| Crystal | Symmetry | Theory | Remark | Formation energy from the elements [eV/atom] | experiment |
|---|---|---|---|---|---|
| BaSrSnS4 | I4mm | SevenNet-l3i5 (machine-learned potential) | - | -1.29 | - |
| SrAu4In2 | I4/mmm | N12 | - | -0.36 | - |
| PtIrCu2Al2 | Fmm2 | optB88-vdW | - | -0.16 | - |
| cubic Cr3Pt | No. 221 | RPA@PBEsol | doubtful: it includes the strain energy of another functional's geometry | -0.02 | - |
| tetragonal La2VAlO6 | No. 123 | r2SCAN meta-GGA | - | -3.42 | - |
| monoclinic Ba4N4ClF | No. 5 | SevenNet-l3i5 (machine-learned potential) | - | -1.39 | - |
| rhombohedral Sb4Se3 | No. 166 | r2SCAN meta-GGA | - | -0.18 | - |
| orthorhombic LiHS | No. 26 | WC | - | -0.79 | LiHS (phase not stated): formation enthalpy -254.4 kJ/mol |
| tetragonal Al5P2AsSb2 | No. 119 | PBEsol+D3 | - | -0.32 | - |
| rhombohedral MgB2GeO6 | No. 148 | TPSS | - | -2.33 | - |
| Pu3Ge | P4mm | rMS-RPBEl | doubtful: it includes the strain energy of another functional's geometry | -0.59 | - |
| orthorhombic ReZrSe4 | No. 65 | DFT-LDA | doubtful: it includes the strain energy of another functional's geometry | -0.46 | - |
| triclinic SnC2N2Se2 | No. 2 | LAK | doubtful: it includes the strain energy of another functional's geometry | 0.17 | - |
| hexagonal Pb4SiC3 | No. 187 | rev-vdW-DF2 | - | 1.79 | - |
| tetragonal Co2NiPd | No. 129 | MS1 | doubtful: it includes the strain energy of another functional's geometry | -0.05 | - |
| C6Cl2Sb2S4 | P21/c | DFT-LDA | doubtful: it includes the strain energy of another functional's geometry | 0.18 | - |
| trigonal Ir5Ni2Si2Ge2 | No. 156 | DFT (PBEsol) | - | -0.27 | - |
| rhombohedral Ga4NAs2Sb | No. 160 | MS-PBEl | doubtful: it includes the strain energy of another functional's geometry | -0.02 | - |
| monoclinic MgGeO3 | No. 11 | DFT-LDA | doubtful: it includes the strain energy of another functional's geometry | -2.38 | MgGeO3 (phase not stated): formation enthalpy -1208.3 kJ/mol, or -2.5046 eV/atom (298 K) |
| rhombohedral HgZn6Se7 | No. 160 | DFT (PBEsol) | - | -0.58 | - |
| orthorhombic Ag7In | No. 47 | PET-OMAD-S (machine-learned potential) | - | -0.01 | - |
| cubic Cs2RbAsF6 | No. 225 | LAK | - | -2.76 | - |
| PdPt2SbTe | P21/m | rMS-RPBEl | - | -0.32 | - |
| rhombohedral Ni2CuIn4 | No. 166 | DFT (PBEsol) | - | -0.04 | - |